First-principles data

We ran DFT-PBEsol on HgAl2PbBr4 in #12 and found that its DOS near EF (about ±0.2 eV) is 0.156 states/eV per atom.